Simulation summary

CdHgS4Zn2 (Pm) by vdW-DF3-opt1 => effective mass of electrons 0.09 m₀
ordered PbSe0.5Te0.5(101) surface (I41/amd), slab thickness = 11.2 Å by DFT (PBEsol) => IP 4.50 eV
AlCl4Hg2In (Cm), neutral missing chlorine atom (site 3 of 3), 32-atom supercell by r²SCAN+D3(BJ) => computed largest gap near E_F 0.953 eV, computed E_LUMO − E_HOMO 0.000 eV
As2BaSrZn (Cmc21), gallium substituting for zinc, site fraction 1/6 by hybrid DFT (HSE06) => computed largest gap near E_F 0.898 eV, computed E_LUMO − E_HOMO 0.000 eV
Cr2Mn3V4(10-11) surface (P-3m1), slab thickness = 12.6 Å by SOGGA => density of states within about 0.2 eV of the Fermi energy 0.867 states/eV per atom
Cl7Mo2O2Tl (P-1), neutral missing oxygen atom (site 1 of 2), 24-atom cell, chemical potentials of the pure elements by hybrid DFT (HSE06) (remark: doubtful: it includes the strain energy of another functional's geometry) => ΔE_f 3.01 eV
C2Mo3N2Zr(010) surface (C2/m), slab thickness = 5.9 Å by r²SCAN+SOC => electron work function 3.53 eV
FePt2(001) surface (I41/amd), slab thickness = 23.0 Å by DFT (PBEsol) => density of states within about 0.2 eV of the Fermi energy 0.851 states/eV per atom, spin polarization near the Fermi level -28.07 %, maximum site-projected spin moment 3.316 μ_B
AuLaS2(001) surface (Pmma), slab thickness = 5.8 Å by HISS => computed E_g^dir 2.137 eV
Hg5SeTe5Zn (P1) by DFT (PBEsol) => computed E_LUMO − E_HOMO 0.000 eV
InAl2P2As (I-4m2) by SevenNet-l3i5 (machine-learned potential) => softest optical mode frequency at q = 0 (negative if unstable) 84.99 cm⁻¹
Sc18Ni6PtAu11 (P31m) by HSEsol => density of states within about 0.4 eV of the Fermi energy 0.530 states/eV per atom
SeTe2Y3(110) surface (I4/mmm), slab thickness = 11.8 Å by PET-MAD-S 1.6 (machine-learned potential) => E_surf 0.32 J m-2
Fe2NiPd(100) surface (I4/mmm), slab thickness = 7.2 Å by rMS-RPBEl (remark: doubtful: it includes the strain energy of another functional's geometry) => E_surf 2.15 J m-2
Ca3LaMg4(110) surface (P4/mmm), slab thickness = 11.1 Å by r²SCAN+SOC => density of states within about 0.2 eV of the Fermi energy 0.996 states/eV per atom
Sc2FeAg (P4/mmm) by PBEsol+DMFT => long-time d-shell moment in the paramagnet (maximum over sites) 0.167 μ_B, max. instantaneous d moment 1.678 μ_B, quasiparticle mass enhancement factor m*/m_b 1.123
Ge4S4SnTe (R3m) by DFT (r2SCAN) (remark: doubtful: the gap is so narrow that the bands may be inverted) => hole effective mass (harmonic mean over directions) 0.131 m₀
AuPdSn4 (P4/mmm) by DFT (r2SCAN) => lattice parameter a 4.648 Å, lattice parameter c 6.647 Å
SbAt3 (R-3) by r²SCAN+D3(BJ) => computed band gap 1.75 eV
AgMgPdY (F-43m) by HSE03 => computed band gap 0.00 eV
Cd3Se3TeZn(010) surface (Cm), slab thickness = 8.6 Å by hybrid DFT (HSE06) => computed band gap 2.42 eV
NTiZr(100) surface (Pmn21), slab thickness = 4.7 Å by DFT (PBEsol) => density of states within about 0.2 eV of the Fermi energy 1.014 states/eV per atom
Hf2Se3(010) surface (P21/m), slab thickness = 11.0 Å by PET-OMAD-S (machine-learned potential) => E_surf 0.89 J m-2
Sb2Sr(010) surface (P21/m), slab thickness = 6.5 Å by hybrid DFT (HSE06) (remark: doubtful) => density of states within about 0.2 eV of the Fermi energy 0.201 states/eV per atom